single ruthenium adatom on the (100) surface of copper with quarter-monolayer chlorine coverage; r2SCAN+rVV10 (remark: this method missed its lab check on metal adatoms; the added element's arrangement is assumed); adsorption energy relative to the free atom (negative = bound) -4.118 eV
amorphous HfO2 with 6.7 OH per nm², reaction O-H* + HfCl4 → O-HfCl3* + HCl at a full inhibitor layer of 3-hexyne (bound by hexyne + H* → C6H11*; 2.5 per nm²), less one molecule per cell,, 1.19 nm² cell; ωB97M-V//r2SCAN+rVV10 (remark: not checked against measurements; one patch of a glass that a learned potential made); ΔE‡ relative to the separated reactants -1.37 eV; Ea from the adsorbed state 0.70 eV; ΔETS, inhibited minus uninhibited surface, each at its best site 0.23 eV; E(adsorbed products) − E(separated reactants) -2.00 eV; reaction energy including product desorption, relative to the separated reactants -1.52 eV
gas-phase reaction Al(acac)3 + HF → AlF(acac)2 + Hacac, acac: acetylacetonato; transition-state theory on r2SCAN-D4//PBE0-D3(BJ) (remark: not checked against measurements; the barrier from the reactants' complex may be much higher); base-10 logarithm of the per-molecule reaction rate in s⁻¹ at 200 °C and p(co-reactant) = 100 Pa -8.2; base-10 logarithm of the per-molecule reaction rate in s⁻¹ at 300 °C and p(co-reactant) = 100 Pa -6.2; base-10 logarithm of the per-molecule reaction rate in s⁻¹ at 400 °C and p(co-reactant) = 100 Pa -4.8
vtms adsorbed on Al-terminated θ-CuAl2(001), vtms: vinyltrimethylsilane, SiC5H12; optB88-vdW//rev-vdW-DF2 (remark: the same calculation in rev-vdW-DF2 missed its lab check on binding energies); harmonic Gibbs free energy of adsorption at 10 Pa and 200 °C -0.21 eV; harmonic Gibbs free energy of adsorption at 10 Pa and 300 °C 0.08 eV; harmonic Gibbs free energy of adsorption at 10 Pa and 400 °C 0.36 eV
Ru(0001)-(1×1)-H with H in all fcc hollows, reacted RuO4 (turned into HO4Ru (with H from the slab, on Ru)), surface coverage 0.99 nm⁻²; r2SCAN on r2SCAN+rVV10 geometries (remark: other products may be lower); WF after adsorption 5.69 eV
rutile titanium(IV) oxide (P4_2/mnm), vacant O site (Vac_O), charge 0, spin 1, about C1 symmetry, nucleus: Ti with 6 O at 2.00 to 2.03 Å, with the most spin; r2SCAN on HSE06 geometries (remark: hardly checked against measurements for such a metal; much of the isotropic part may be the PAW potential's error; the orbital term is left out, and may be large; in a test radical the isotropic part was over 25% off the all-electron value); ⁴⁷Ti isotropic hyperfine coupling constant 4.33 MHz
gaseous OsI4, name: osmium tetraiodide; ωB97M-V//ωB97X-D3(BJ) (remark: not checked against measurements; the ion may have a lower form); adiabatic ionisation energy 8.30 eV
amorphous Al2O3 surface bearing 7.2 OH groups per nm², reaction [C2H5O]* + Mo(PhEt)2 → [C2H5O]Mo(PhEt)* + PhEt (Mo(PhEt)2 = bis(ethylbenzene)molybdenum) at a full inhibitor layer of ethanol (bound by EtOH + OH* → C2H5O* + H2O; 5.4 per nm²), less one molecule per cell,, 1.11 nm² slab cell, gas phase at 10 Pa; transition-state theory on HSE06-D3(BJ)//r2SCAN+rVV10 (remark: not checked against measurements; crowded by its periodic images; from a constrained structure, not a true saddle; one patch of a glass that a learned potential made; the separated products may be too high; the slab has a lower form; the top may be a constrained point on the way into the layer; with estimated vibrations); log₁₀ of the net reaction rate per surface site (s⁻¹) at 150 °C, side reactions ignored -28.7; log₁₀ of the net reaction rate per surface site (s⁻¹) at 250 °C, side reactions ignored -23.7; log₁₀ of the net reaction rate per surface site (s⁻¹) at 350 °C, side reactions ignored -20.3